Simulation summary

| Formula | Case | Functional | Remark | ⁷¹Ga NMR quadrupolar coupling parameter C_Q [MHz] | Quadrupole asymmetry parameter η |
|---|---|---|---|---|---|
| a-InGaZnO4 obtained at a quenching rate of 3 K ps⁻¹ | Ga atom (with a share of the trapped electrons; neighbours O at 1.86, 1.88 and 2.18 Å; nearest metal Zn at 2.44 Å; 1.67 Å from the defect) at an O vacancy holding one H (charge -1; as H on metal; the missing O was bonded to 1 In, 1 Ga and 2 Zn; nearest metals Ga at 1.7 Å, Zn at 1.9 Å, In at 2.4 Å, Zn at 2.5 Å and Ga at 3.5 Å) | LAK on r2SCAN geometries | such values missed their lab check; a learned potential made the glass; it may ionize in a larger cell; metals trap two of the electrons, and in HSE06 such forms are almost never as stable as charge +1 | 33.3 | 0.61 |